Within MACE-MPA-0 (machine-learned potential), the (001) surface of LiInO2 (space group I41/amd) (9.5 Å film) is found to have a surface energy of 0.76 J/m2.

The (010) surface of Ca2GaSb (space group Amm2) (4.6 Å film) was studied in GGA-PBEsol, where its surface energy equals 0.88 J/m2.